Relaxed structures from a DFT study of In at the coincidence interface of Ru(0001) with O-terminated α-quartz SiO2(0001)

They can include metastable forms and reference structures, such as a clean host or a free molecule. Learned potentials proposed many of the starting structures, and made any amorphous part.

A periodic cell (InO48Ru90Si20), relaxed in r2SCAN with the first 25 atoms held:
159
Lattice="9.4652 2.342 0 -6.7608 7.0261 0 0.3336 -0.0335 25.4261" pbc="T T T"
Si 2.09 1.326 21.896
Si 6.592 3.058 21.914
Si 3.557 6.033 21.892
Si -1.089 5.077 21.99
O 6.552 4.449 22.728
O 3.452 4.636 22.679
O 1.813 2.608 22.83
O -4.709 7.048 22.891
O 6.249 1.89 23.028
O -1.665 6.231 23.013
O 3.222 7.204 22.991
O -0.812 3.856 23.058
Ru -3.401 7.061 24.588
Ru -0.599 7.055 24.646
Ru 7.449 2.318 24.739
Ru -0.624 2.4 24.715
Ru 2.076 2.408 24.726
Ru 4.856 2.367 24.683
Ru -1.95 4.682 24.677
Ru 0.694 4.678 24.705
Ru 3.458 4.68 24.659
Ru 6.185 4.686 24.655
Ru 2.101 7.044 24.679
Ru -5.979 7.071 24.673
Ru 4.692 7.06 24.674
Ru 1.763 0.838 1.285
Ru -2.319 3.182 1.302
Ru 0.402 3.178 1.321
Ru 3.115 3.183 1.302
Ru 5.807 3.205 1.316
Ru 8.523 3.179 1.296
Ru -3.66 5.542 1.264
Ru -0.961 5.545 1.285
Ru 1.752 5.521 1.28
Ru 4.462 5.529 1.28
Ru -2.301 7.863 1.28
Ru 0.399 7.866 1.328
Ru 3.086 7.874 1.31
Ru -0.952 2.408 3.441
Ru 1.763 2.41 3.446
Ru 4.452 2.409 3.425
Ru 7.169 2.42 3.446
Ru -2.316 4.758 3.418
Ru 0.408 4.759 3.421
Ru 3.106 4.754 3.431
Ru 5.799 4.761 3.433
Ru -6.358 7.105 3.431
Ru -3.65 7.097 3.425
Ru -0.955 7.097 3.433
Ru 1.752 7.087 3.435
Ru 4.461 7.094 3.423
Ru 1.762 0.852 5.572
Ru -2.306 3.2 5.564
Ru 0.406 3.197 5.569
Ru 3.11 3.198 5.57
Ru 5.811 3.196 5.576
Ru 8.52 3.194 5.583
Ru -3.655 5.544 5.567
Ru -0.952 5.543 5.57
Ru 1.755 5.535 5.586
Ru 4.462 5.545 5.568
Ru -2.303 7.88 5.586
Ru 0.4 7.879 5.569
Ru 3.109 7.878 5.577
Ru 0.418 0.086 7.701
Ru -0.947 2.42 7.694
Ru 1.761 2.416 7.711
Ru 4.465 2.417 7.707
Ru 7.161 2.423 7.715
Ru 5.812 4.747 7.708
Ru -2.294 4.765 7.705
Ru 0.397 4.762 7.697
Ru 3.121 4.761 7.706
Ru -3.642 7.11 7.726
Ru -0.962 7.11 7.718
Ru 1.75 7.11 7.705
Ru 4.469 7.098 7.711
Ru 1.804 0.876 9.84
Ru -2.302 3.195 9.809
Ru 0.426 3.174 9.793
Ru 3.097 3.197 9.821
Ru 8.522 3.217 9.826
Ru 1.778 5.544 9.809
Ru 4.477 5.526 9.85
Ru -0.965 5.573 9.847
Ru 0.386 7.879 9.844
Ru 3.113 7.867 9.793
Ru 5.813 3.177 9.877
Ru -3.651 5.561 9.853
Ru -2.308 7.884 9.921
Ru 0.453 4.747 11.78
Ru -6.406 7.051 11.817
Ru 1.739 7.12 11.838
Ru 4.43 7.142 11.847
Ru -0.927 2.428 11.86
Ru 4.405 2.498 11.926
Ru 7.251 2.458 11.892
Ru -2.312 4.68 11.857
Ru 3.075 4.799 11.865
Ru 5.87 4.797 11.892
Ru -0.828 7.015 12.018
Ru -3.662 6.99 12.087
In 1.71 2.352 12.814
O -2.146 7.826 13.443
O 8.842 2.15 13.6
O -3.036 3.63 13.561
O 1.461 4.472 13.641
O 0.486 6.883 13.649
O -4.57 5.724 13.72
O -0.788 2.398 13.89
O 3.615 3.043 13.877
Si -0.403 1.034 14.643
Si -3.749 4.636 14.621
Si 1.019 5.697 14.629
Si 4.453 1.922 14.678
O 1.181 1.292 15.072
O 5.863 2.526 15.161
O 2.251 6.335 15.442
O -2.614 5.374 15.503
O 4.818 6.101 15.638
O -0.028 5.106 15.692
O 3.632 1.34 15.938
O 8.317 2.958 16.009
Si 2.088 1.243 16.432
Si 6.826 2.551 16.466
Si -1.408 4.964 16.497
Si 3.442 5.981 16.462
O -1.579 3.457 17.047
O 3.243 4.485 17.032
O 0.001 8.102 17.098
O -4.913 6.883 17.183
O 1.703 2.455 17.429
O 6.407 3.659 17.563
O 3.417 6.968 17.733
O -1.405 5.97 17.758
Si -2.253 2.567 18.22
Si 2.38 3.726 18.172
Si -0.747 7.332 18.306
Si -5.535 6.003 18.387
O 1.253 4.677 18.843
O 4.83 1.198 18.914
O 6.111 5.776 19.005
O 2.645 9.046 19.06
O -1.106 2.07 19.242
O 3.332 3.272 19.375
O 0.362 7.051 19.438
O -4.357 5.779 19.477
Si 1.163 5.787 20.031
Si -0.417 0.875 20.087
Si 4.316 2.208 20.058
Si -3.563 4.542 20.157
O 2.626 6.182 20.567
O 0.976 1.352 20.727
O 5.545 3.022 20.694
O -2.118 4.937 20.762
O 3.547 1.367 21.194
O 8.053 2.745 21.268
O 0.359 5.307 21.341
O 5.053 6.312 21.379

A periodic cell (InO48Ru90Si20), relaxed in r2SCAN with the first 25 atoms held:
159
Lattice="9.4652 2.342 0 -6.7608 7.0261 0 0.3336 -0.0335 25.4261" pbc="T T T"
Si 2.09 1.326 21.896
Si 6.592 3.058 21.914
Si 3.557 6.033 21.892
Si -1.089 5.077 21.99
O 6.552 4.449 22.728
O 3.452 4.636 22.679
O 1.813 2.608 22.83
O -4.709 7.048 22.891
O 6.249 1.89 23.028
O -1.665 6.231 23.013
O 3.222 7.204 22.991
O -0.812 3.856 23.058
Ru -3.401 7.061 24.588
Ru -0.599 7.055 24.646
Ru 7.449 2.318 24.739
Ru -0.624 2.4 24.715
Ru 2.076 2.408 24.726
Ru 4.856 2.367 24.683
Ru -1.95 4.682 24.677
Ru 0.694 4.678 24.705
Ru 3.458 4.68 24.659
Ru 6.185 4.686 24.655
Ru 2.101 7.044 24.679
Ru -5.979 7.071 24.673
Ru 4.692 7.06 24.674
Ru 1.768 0.834 1.288
Ru -2.313 3.179 1.301
Ru 0.407 3.178 1.324
Ru 3.12 3.183 1.302
Ru 5.811 3.204 1.317
Ru 8.527 3.178 1.296
Ru -3.655 5.541 1.264
Ru -0.956 5.542 1.286
Ru 1.757 5.521 1.276
Ru 4.466 5.526 1.276
Ru -2.295 7.86 1.279
Ru 0.405 7.866 1.327
Ru 3.092 7.873 1.31
Ru -0.941 2.408 3.446
Ru 1.773 2.408 3.428
Ru 4.465 2.408 3.425
Ru 7.179 2.418 3.445
Ru -2.304 4.754 3.417
Ru 0.42 4.754 3.421
Ru 5.809 4.758 3.43
Ru -6.347 7.098 3.435
Ru -3.64 7.092 3.429
Ru -0.942 7.094 3.433
Ru 1.765 7.084 3.429
Ru 4.47 7.091 3.421
Ru 3.12 4.752 3.452
Ru 1.779 0.846 5.569
Ru -2.284 3.196 5.563
Ru 0.426 3.196 5.585
Ru 3.129 3.195 5.57
Ru 5.826 3.195 5.595
Ru 8.537 3.19 5.569
Ru -3.636 5.54 5.566
Ru -0.931 5.535 5.566
Ru 1.774 5.532 5.571
Ru 4.477 5.538 5.571
Ru -2.281 7.875 5.563
Ru 0.419 7.876 5.564
Ru 3.126 7.874 5.593
Ru 0.443 0.077 7.711
Ru -0.92 2.42 7.707
Ru 1.787 2.41 7.697
Ru 4.491 2.413 7.704
Ru 7.183 2.419 7.708
Ru 5.839 4.749 7.702
Ru -2.261 4.755 7.701
Ru 0.425 4.755 7.704
Ru 3.139 4.757 7.724
Ru -3.619 7.101 7.713
Ru -0.932 7.098 7.717
Ru 1.776 7.097 7.699
Ru 4.494 7.095 7.707
Ru -2.263 3.188 9.816
Ru 0.439 3.175 9.828
Ru 3.151 3.232 9.841
Ru 8.548 3.204 9.814
Ru 1.81 5.521 9.815
Ru 4.477 5.507 9.822
Ru -3.59 5.551 9.829
Ru 0.409 7.877 9.829
Ru 3.129 7.859 9.803
Ru 1.833 0.834 9.854
Ru 5.835 3.181 9.883
Ru -0.92 5.565 9.868
Ru -2.276 7.868 9.872
Ru 0.406 0.047 11.803
Ru 0.475 4.696 11.829
Ru 4.487 7.168 11.823
Ru -0.906 2.424 11.875
Ru 1.784 2.404 11.854
Ru 4.483 2.441 11.892
Ru 7.291 2.429 11.878
Ru -2.269 4.657 11.873
Ru 5.906 4.787 11.917
Ru 1.73 7.125 11.852
Ru -3.687 6.973 12.049
Ru -0.822 7.09 11.996
In 3.212 4.903 12.692
O -2.246 7.834 13.44
O 8.883 2.157 13.56
O -3.039 3.709 13.625
O 0.464 7.048 13.647
O -4.569 5.82 13.671
O -0.848 2.379 13.835
O 3.498 3.051 13.779
O 1.295 4.58 13.787
Si -0.398 1.047 14.613
Si 4.337 1.966 14.636
Si -3.958 4.627 14.605
Si 0.717 5.806 14.677
O 1.123 1.259 15.123
O 5.747 2.591 15.109
O 4.298 6.05 15.206
O -0.625 5.315 15.389
O 1.779 6.278 15.796
O 3.567 1.418 15.933
O 8.226 2.948 15.923
O -3.143 5.201 15.869
Si 2.028 1.32 16.448
Si 6.738 2.573 16.396
Si 3.23 5.995 16.43
Si -1.685 4.982 16.538
O -0.115 8.129 17.04
O -1.559 3.465 17.076
O 3.265 4.523 17.08
O -4.887 7.028 17.321
O 1.637 2.564 17.401
O 6.366 3.682 17.513
O 3.528 7.035 17.606
O -1.479 5.985 17.779
Si 2.362 3.767 18.192
Si 7.214 4.876 18.211
Si -0.798 7.356 18.283
Si -5.498 6.019 18.398
O 1.242 4.733 18.848
O 4.796 1.227 18.913
O 6.128 5.732 19.028
O 2.648 8.958 19.112
O -1.103 1.989 19.203
O 3.289 3.28 19.404
O 0.338 7.087 19.398
O -4.335 5.742 19.486
Si 1.147 5.843 20.029
Si -0.412 0.826 20.089
Si 4.299 2.226 20.067
Si -3.552 4.506 20.165
O 2.62 6.212 20.569
O 0.976 1.334 20.724
O 5.54 3.03 20.696
O -2.109 4.908 20.765
O 3.551 1.374 21.208
O 8.053 2.734 21.28
O 0.351 5.361 21.344
O 5.057 6.293 21.388

A periodic cell (InO48Ru90Si20), relaxed in r2SCAN with the first 25 atoms held:
159
Lattice="9.4652 2.342 0 -6.7608 7.0261 0 0.3336 -0.0335 25.4261" pbc="T T T"
Si 2.09 1.326 21.896
Si 6.592 3.058 21.914
Si 3.557 6.033 21.892
Si -1.089 5.077 21.99
O 6.552 4.449 22.728
O 3.452 4.636 22.679
O 1.813 2.608 22.83
O -4.709 7.048 22.891
O 6.249 1.89 23.028
O -1.665 6.231 23.013
O 3.222 7.204 22.991
O -0.812 3.856 23.058
Ru -3.401 7.061 24.588
Ru -0.599 7.055 24.646
Ru 7.449 2.318 24.739
Ru -0.624 2.4 24.715
Ru 2.076 2.408 24.726
Ru 4.856 2.367 24.683
Ru -1.95 4.682 24.677
Ru 0.694 4.678 24.705
Ru 3.458 4.68 24.659
Ru 6.185 4.686 24.655
Ru 2.101 7.044 24.679
Ru -5.979 7.071 24.673
Ru 4.692 7.06 24.674
Ru 1.76 0.833 1.284
Ru -2.322 3.178 1.301
Ru 0.398 3.177 1.323
Ru 3.112 3.179 1.305
Ru 5.803 3.202 1.317
Ru 8.518 3.176 1.297
Ru -3.664 5.54 1.261
Ru -0.966 5.541 1.287
Ru 1.749 5.519 1.279
Ru 4.458 5.525 1.279
Ru -2.306 7.857 1.274
Ru 0.397 7.863 1.327
Ru 3.084 7.872 1.31
Ru -0.963 2.405 3.443
Ru 1.756 2.403 3.428
Ru 4.443 2.402 3.427
Ru 7.159 2.411 3.442
Ru 3.098 4.746 3.437
Ru -2.324 4.752 3.414
Ru 0.398 4.754 3.426
Ru 5.789 4.756 3.43
Ru -6.365 7.095 3.431
Ru -3.659 7.091 3.442
Ru -0.963 7.09 3.427
Ru 1.744 7.082 3.434
Ru 4.452 7.087 3.421
Ru 1.747 0.844 5.574
Ru -2.318 3.189 5.561
Ru 0.39 3.19 5.567
Ru 3.095 3.186 5.584
Ru 5.794 3.189 5.576
Ru 8.502 3.184 5.564
Ru -3.669 5.53 5.565
Ru -0.968 5.532 5.58
Ru 1.741 5.527 5.574
Ru 4.444 5.53 5.569
Ru -2.316 7.87 5.572
Ru 0.388 7.867 5.565
Ru 3.096 7.87 5.589
Ru 0.391 0.068 7.695
Ru -0.97 2.41 7.699
Ru 1.74 2.405 7.696
Ru 4.447 2.403 7.717
Ru 7.14 2.407 7.706
Ru 3.098 4.744 7.722
Ru 5.789 4.739 7.712
Ru -2.314 4.752 7.7
Ru 0.373 4.756 7.706
Ru -3.666 7.091 7.724
Ru -0.977 7.098 7.713
Ru 1.737 7.101 7.713
Ru 4.443 7.084 7.698
Ru 1.772 0.843 9.816
Ru -2.327 3.176 9.817
Ru 0.367 3.181 9.802
Ru 8.485 3.205 9.8
Ru -3.675 5.54 9.829
Ru 1.754 5.529 9.823
Ru 0.366 7.864 9.846
Ru 3.109 7.859 9.817
Ru 3.107 3.186 9.862
Ru 5.787 3.169 9.877
Ru 4.434 5.513 9.851
Ru -0.987 5.566 9.859
Ru -2.333 7.856 9.875
Ru 0.301 0.044 11.8
Ru 0.406 4.711 11.8
Ru 1.705 7.106 11.842
Ru -0.936 2.421 11.868
Ru 7.244 2.421 11.886
Ru 1.703 2.453 11.86
Ru -2.315 4.661 11.873
Ru 3.032 4.739 11.923
Ru 5.804 4.816 11.895
Ru 4.39 7.088 11.884
Ru 4.454 2.538 11.958
Ru -0.836 7.056 12.017
In -3.775 7.071 12.475
O 8.85 2.199 13.593
O -3.051 3.582 13.56
O 1.526 4.462 13.555
O 0.544 6.88 13.643
O -2.086 8.036 13.55
O -0.738 2.43 13.84
O 4.003 3.415 13.78
O -4.684 5.574 13.909
Si -0.287 1.091 14.615
Si 1.12 5.675 14.587
Si 4.566 2.216 14.704
Si -3.718 4.54 14.697
O 1.282 1.272 15.033
O 6.015 2.65 15.223
O 2.397 6.265 15.367
O -2.53 5.341 15.455
O 0.073 5.112 15.668
O 4.966 5.982 15.785
O 3.664 1.676 15.927
O 8.456 3.046 16.015
Si 2.136 1.379 16.403
Si 6.982 2.631 16.51
Si -1.315 5.006 16.471
Si 3.519 6.003 16.493
O -1.483 3.528 17.09
O 0.133 8.179 17.139
O 3.278 4.57 17.175
O -4.73 7.037 17.239
O 1.639 2.574 17.378
O 6.539 3.709 17.624
O 3.451 7.135 17.633
O -1.338 6.07 17.681
Si 2.341 3.769 18.212
Si -2.193 2.662 18.256
Si -5.481 6.132 18.35
Si -0.694 7.411 18.294
O 4.859 1.263 18.885
O 1.21 4.719 18.873
O 6.116 5.861 18.973
O 2.667 9.175 18.978
O -1.086 2.201 19.34
O 3.249 3.236 19.42
O -4.386 5.83 19.511
O 0.352 7.099 19.481
Si -0.419 0.929 20.081
Si 4.302 2.212 20.062
Si 1.149 5.828 20.055
Si -3.577 4.587 20.158
O 2.626 6.198 20.57
O 0.971 1.36 20.747
O 5.51 3.042 20.72
O -2.124 4.962 20.765
O 3.55 1.339 21.191
O 8.037 2.74 21.232
O 0.364 5.334 21.37
O 5.052 6.315 21.371

A periodic cell (InO48Ru90Si20), relaxed in r2SCAN with the first 25 atoms held:
159
Lattice="9.4652 2.342 0 -6.7608 7.0261 0 0.3336 -0.0335 25.4261" pbc="T T T"
Si 2.09 1.326 21.896
Si 6.592 3.058 21.914
Si 3.557 6.033 21.892
Si -1.089 5.077 21.99
O 6.552 4.449 22.728
O 3.452 4.636 22.679
O 1.813 2.608 22.83
O -4.709 7.048 22.891
O 6.249 1.89 23.028
O -1.665 6.231 23.013
O 3.222 7.204 22.991
O -0.812 3.856 23.058
Ru -3.401 7.061 24.588
Ru -0.599 7.055 24.646
Ru 7.449 2.318 24.739
Ru -0.624 2.4 24.715
Ru 2.076 2.408 24.726
Ru 4.856 2.367 24.683
Ru -1.95 4.682 24.677
Ru 0.694 4.678 24.705
Ru 3.458 4.68 24.659
Ru 6.185 4.686 24.655
Ru 2.101 7.044 24.679
Ru -5.979 7.071 24.673
Ru 4.692 7.06 24.674
Ru 1.76 0.832 1.289
Ru -2.322 3.177 1.302
Ru 0.398 3.176 1.325
Ru 3.112 3.179 1.306
Ru 5.803 3.2 1.312
Ru 8.517 3.175 1.295
Ru -3.665 5.538 1.263
Ru -0.966 5.541 1.285
Ru 1.749 5.518 1.279
Ru 4.458 5.526 1.279
Ru -2.304 7.858 1.278
Ru 0.395 7.863 1.325
Ru 3.082 7.872 1.311
Ru -0.965 2.401 3.441
Ru 1.755 2.401 3.431
Ru 4.446 2.4 3.427
Ru -2.325 4.746 3.42
Ru 3.098 4.747 3.434
Ru 0.396 4.753 3.425
Ru 5.792 4.753 3.428
Ru -6.366 7.094 3.433
Ru -3.658 7.089 3.431
Ru -0.963 7.09 3.427
Ru 1.744 7.081 3.429
Ru 4.452 7.085 3.426
Ru 7.157 2.41 3.461
Ru 1.75 0.839 5.575
Ru -2.32 3.183 5.583
Ru 0.392 3.186 5.568
Ru 3.095 3.184 5.568
Ru 5.793 3.182 5.58
Ru 8.504 3.182 5.568
Ru -3.671 5.529 5.569
Ru -0.967 5.525 5.566
Ru 1.742 5.522 5.57
Ru 4.443 5.534 5.57
Ru -2.315 7.869 5.585
Ru 0.386 7.865 5.568
Ru 3.094 7.868 5.593
Ru 0.396 0.067 7.7
Ru -0.969 2.401 7.695
Ru 1.741 2.396 7.71
Ru 4.441 2.392 7.721
Ru 7.143 2.405 7.719
Ru -2.314 4.741 7.711
Ru 0.371 4.746 7.706
Ru 3.097 4.743 7.714
Ru 5.789 4.74 7.699
Ru -3.659 7.093 7.728
Ru -0.978 7.091 7.696
Ru 1.734 7.093 7.699
Ru 4.444 7.086 7.716
Ru -2.324 3.156 9.833
Ru 0.371 3.167 9.81
Ru 5.786 3.158 9.829
Ru 8.484 3.183 9.809
Ru 1.741 5.511 9.807
Ru 4.419 5.52 9.84
Ru 0.352 7.872 9.805
Ru 3.082 7.866 9.815
Ru 1.776 0.83 9.864
Ru 3.107 3.197 9.851
Ru -3.67 5.537 9.853
Ru -0.985 5.555 9.851
Ru -2.323 7.861 9.913
Ru 1.722 2.414 11.845
Ru 0.392 4.704 11.802
Ru -6.39 7.046 11.831
Ru 1.695 7.069 11.819
Ru -0.924 2.434 11.888
Ru -2.306 4.648 11.865
Ru 2.998 4.754 11.91
Ru 5.76 4.844 11.902
Ru 4.419 7.123 11.852
Ru 4.38 2.499 11.977
Ru -0.884 7.04 12.02
Ru -3.763 6.989 12.056
In 7.115 2.481 12.426
O -2.296 7.904 13.43
O -3.038 3.621 13.566
O 1.526 4.543 13.555
O -4.544 5.733 13.702
O 0.488 6.937 13.663
O 2.327 9.182 13.716
O -0.737 2.388 13.87
O 3.861 3.267 13.851
Si -3.711 4.665 14.619
Si 1.072 5.727 14.595
Si -0.209 1.104 14.685
Si 4.488 2.043 14.671
O 1.318 1.372 15.137
O 6.023 2.433 15.075
O 2.305 6.353 15.411
O -2.549 5.417 15.453
O 0.033 5.109 15.653
O 4.872 6.155 15.664
O 3.734 1.533 15.997
O 8.419 3.038 16.019
Si 6.93 2.594 16.43
Si 2.19 1.348 16.487
Si -1.349 5.02 16.466
Si 3.481 6.046 16.463
O -1.54 3.533 17.057
O 3.288 4.573 17.088
O 0.103 8.187 17.15
O -4.759 6.982 17.258
O 1.741 2.536 17.483
O 6.423 3.736 17.459
O -1.351 6.061 17.697
O 3.446 7.084 17.688
Si -2.249 2.616 18.185
Si 2.405 3.814 18.21
Si -0.723 7.413 18.302
Si -5.48 6.083 18.389
O 1.254 4.761 18.845
O 4.823 1.269 18.877
O 6.1 5.807 18.973
O 2.676 9.11 19.035
O -1.135 2.093 19.235
O 3.331 3.349 19.432
O -4.356 5.8 19.522
O 0.323 7.108 19.491
Si 1.149 5.845 20.05
Si -0.422 0.91 20.078
Si 4.306 2.239 20.056
Si -3.565 4.542 20.157
O 2.618 6.226 20.58
O 0.962 1.384 20.741
O 5.544 3.028 20.701
O -2.115 4.921 20.763
O 3.539 1.368 21.174
O 8.05 2.755 21.256
O 0.361 5.324 21.354
O 5.054 6.288 21.372

A periodic cell (InO48Ru90Si20), relaxed in r2SCAN with the first 25 atoms held:
159
Lattice="9.4652 2.342 0 -6.7608 7.0261 0 0.3336 -0.0335 25.4261" pbc="T T T"
Si 2.09 1.326 21.896
Si 6.592 3.058 21.914
Si 3.557 6.033 21.892
Si -1.089 5.077 21.99
O 6.552 4.449 22.728
O 3.452 4.636 22.679
O 1.813 2.608 22.83
O -4.709 7.048 22.891
O 6.249 1.89 23.028
O -1.665 6.231 23.013
O 3.222 7.204 22.991
O -0.812 3.856 23.058
Ru -3.401 7.061 24.588
Ru -0.599 7.055 24.646
Ru 7.449 2.318 24.739
Ru -0.624 2.4 24.715
Ru 2.076 2.408 24.726
Ru 4.856 2.367 24.683
Ru -1.95 4.682 24.677
Ru 0.694 4.678 24.705
Ru 3.458 4.68 24.659
Ru 6.185 4.686 24.655
Ru 2.101 7.044 24.679
Ru -5.979 7.071 24.673
Ru 4.692 7.06 24.674
Ru 1.762 0.83 1.288
Ru -2.322 3.176 1.298
Ru 0.4 3.173 1.323
Ru 3.115 3.177 1.305
Ru 5.804 3.201 1.311
Ru 8.519 3.175 1.296
Ru -3.663 5.535 1.264
Ru -0.963 5.539 1.286
Ru 1.749 5.517 1.279
Ru 4.46 5.523 1.276
Ru -2.304 7.856 1.277
Ru 0.397 7.86 1.329
Ru 3.085 7.87 1.309
Ru -0.96 2.396 3.44
Ru 1.759 2.397 3.431
Ru 4.448 2.399 3.426
Ru 7.162 2.41 3.441
Ru -2.322 4.743 3.411
Ru 0.402 4.747 3.423
Ru 3.103 4.74 3.431
Ru 5.793 4.748 3.448
Ru -6.364 7.09 3.435
Ru -3.656 7.082 3.431
Ru -0.96 7.084 3.429
Ru 1.749 7.076 3.432
Ru 4.458 7.08 3.422
Ru 1.752 0.831 5.573
Ru -2.312 3.179 5.564
Ru 0.399 3.178 5.565
Ru 3.105 3.179 5.586
Ru 5.8 3.177 5.576
Ru 8.509 3.173 5.58
Ru -3.666 5.519 5.58
Ru -0.958 5.521 5.562
Ru 1.747 5.517 5.569
Ru 4.452 5.522 5.571
Ru -2.312 7.859 5.563
Ru 0.393 7.858 5.56
Ru 3.102 7.862 5.578
Ru -0.965 2.393 7.692
Ru 1.747 2.383 7.703
Ru 4.452 2.387 7.71
Ru 7.148 2.393 7.7
Ru -2.308 4.734 7.691
Ru 0.382 4.736 7.702
Ru 3.111 4.737 7.707
Ru 5.798 4.725 7.721
Ru -6.355 7.086 7.709
Ru -3.662 7.074 7.72
Ru -0.967 7.077 7.696
Ru 1.741 7.086 7.702
Ru 4.459 7.065 7.712
Ru -2.328 3.16 9.806
Ru 0.384 3.155 9.799
Ru 3.11 3.18 9.842
Ru 8.494 3.183 9.822
Ru -0.968 5.537 9.842
Ru 1.755 5.518 9.806
Ru 0.362 7.843 9.828
Ru 3.098 7.842 9.798
Ru 1.781 0.812 9.869
Ru 5.781 3.175 9.86
Ru -3.659 5.518 9.871
Ru 4.463 5.486 9.857
Ru -2.32 7.827 9.854
Ru 0.431 4.694 11.79
Ru -6.422 7.022 11.807
Ru 1.696 7.077 11.825
Ru -0.92 2.383 11.861
Ru 1.705 2.415 11.85
Ru 4.369 2.359 11.907
Ru 7.253 2.384 11.89
Ru -2.305 4.664 11.865
Ru 2.973 4.71 11.896
Ru 4.423 7.133 11.876
Ru -0.893 7.034 11.978
Ru -3.697 6.985 12.063
In 5.751 4.654 12.559
O -2.251 7.952 13.485
O 1.508 4.463 13.588
O 0.491 6.877 13.597
O 2.173 9.146 13.615
O -4.546 5.828 13.697
O -0.759 2.348 13.83
O 4.117 3.431 13.822
O -2.79 3.903 13.767
Si -0.265 1.036 14.619
Si 1.002 5.672 14.578
Si 4.557 2.121 14.669
Si -3.715 4.843 14.702
O 1.283 1.285 15.056
O 6.059 2.438 15.158
O -0.158 5.131 15.545
O 4.784 6.195 15.538
O 2.184 6.285 15.477
O -2.738 5.619 15.727
O 3.672 1.685 15.936
O 8.454 3.004 16.012
Si 2.136 1.446 16.414
Si 3.454 6.092 16.441
Si 6.979 2.573 16.481
Si -1.426 5.08 16.525
O -1.611 3.567 17.049
O 3.374 4.656 17.163
O 0.168 8.167 17.203
O 1.662 2.709 17.31
O -4.748 7.165 17.331
O 6.478 3.712 17.515
O 3.477 7.213 17.585
O -1.252 6.04 17.801
Si -2.247 2.635 18.208
Si 2.396 3.86 18.176
Si -5.466 6.167 18.373
Si -0.672 7.427 18.362
O 1.262 4.814 18.829
O 4.853 1.282 18.882
O 6.085 5.8 19
O 2.667 9.136 19.035
O -1.102 2.153 19.248
O 3.261 3.273 19.392
O -4.355 5.813 19.5
O 0.347 7.156 19.579
Si -0.423 0.938 20.076
Si 4.294 2.237 20.053
Si 1.156 5.856 20.068
Si -3.573 4.561 20.161
O 2.635 6.215 20.575
O 0.962 1.39 20.746
O 5.511 3.048 20.719
O -2.117 4.938 20.762
O 3.539 1.358 21.175
O 8.039 2.77 21.238
O 0.369 5.3 21.359
O 5.055 6.319 21.387
